DFT results

| Compound | Space group | Functional | Formation energy [eV/atom] |
|---|---|---|---|
| TaW2 | Fd-3m | DFT-r2SCAN | 0.07 |